DFT results

[DFT (r2SCAN)] U₄RuPt (P1): number of 6d electrons per uranium atom in filled states = 2.7, centroid of the occupied U 6d PDOS (E_F = 0) = -2.54 eV, number of 5f electrons per uranium atom in filled states = 3.0, centroid of the occupied U 5f PDOS (E_F = 0) = -1.00 eV, number of 4d electrons per ruthenium atom in filled states = 7.0, centroid of the occupied Ru 4d PDOS (E_F = 0) = -2.62 eV
[DFT (r2SCAN)] TaNb₃Mo (P1̄): number of 5d electrons per tantalum atom in filled states = 3.9, centroid of the occupied Ta 5d PDOS (E_F = 0) = -1.83 eV, number of 4d electrons per niobium atom in filled states = 4.2, centroid of the occupied Nb 4d PDOS (E_F = 0) = -1.81 eV, number of 4d electrons per molybdenum atom in filled states = 5.3, centroid of the occupied Mo 4d PDOS (E_F = 0) = -1.94 eV
[DFT (r2SCAN)] Rh₆GaAl₅ (Cmmm): number of 3p electrons per aluminum atom in filled states = 2.0, centroid of the occupied Al 3p PDOS (E_F = 0) = -4.92 eV
[r²SCAN+U] MgMn₅O₉F (P1): number of 3d electrons per manganese atom in filled states = 4.9, occupied Mn 3d band centre relative to the VBM = -3.78 eV, number of 2p electrons per oxygen atom in filled states = 5.0, occupied O 2p band centre relative to the VBM = -3.30 eV, number of 2p electrons per fluorine atom in filled states = 5.7, occupied F 2p band centre relative to the VBM = -4.46 eV